DFT results

A Ga atom (neighbours O at 1.84, 1.86 and 1.88 Å; H at 1.72 and 1.91 Å; nearest metal In at 3.02 Å; 1.72 Å from the defect) at an O vacancy holding two H (charge 0; as two H on metals; the missing O was bonded to 2 In and 2 Ga; nearest metals Ga at 1.7 Å, Ga at 2.2 Å, In at 2.4 Å, In at 2.4 Å and Zn at 3.6 Å) in a-InGaZnO (In:Ga:Zn = 4:2:3) was studied in LAK ΔSCF on r2SCAN geometries (remark: not checked against measurements; a learned potential made the glass), where its Ga 2p binding energy relative to the average for gallium in the defect-free film equals 0.18 eV.